Simulation summary

AlN(101̄0) with one NH₂ adsorbed at each top-layer Al site and one H at each top-layer N site, Zn atom (in C2H5Zn; bonded to C, and to 2 N of the surface) of the adsorbed product of the step N-H* + ZnEt2 → N-ZnEt* + C2H6, θ = 1.08 nm⁻²; PBEsol ΔSCF on r2SCAN+rVV10 geometries (remark: its lab check passed, but had no case like this; its calibration, in a metal, may not carry over; the product may have lower forms); Zn 2p3/2 core-level binding energy (CLBE, from the surface's pre-adsorption vacuum level, aligned to one measured peak): 1025.97 eV
adsorbate-free wurtzite-type ZnO(101̄0), surface Zn atom (bonded to 3 O, and to Cl of the adsorbate; level with the adsorbate-free surface's top heavy atom; Zn-O 1.89 to 2.00 Å, Zn-adsorbate Cl 2.46 Å) beside reacted HCl (split into Cl (on Zn) and H (on O)), θ = 0.75 nm⁻²; r2SCAN ΔSCF on r2SCAN+rVV10 geometries (remark: its lab check passed, but had no case like this; its calibration, in a metal, may not carry over; other products may be lower); Zn 2p3/2 core-level binding energy (CLBE, from the surface's pre-adsorption vacuum level, aligned to one measured peak): 1026.46 eV